Computed values

Q: What does r2SCAN with semicore states give for a Ga atom (bonded to 4 O at 1.82 to 1.87 Å) (the lower in coupling of 2 such) in amorphous InGaZnO4 of low density (4.75 g/cm³) (defect-free, quenched sample 3) (remark: such values missed their lab check; a learned potential made the glass)?
A: The ⁷¹Ga quadrupole coupling C_Q (eQV_zz/h) is 9.5 MHz.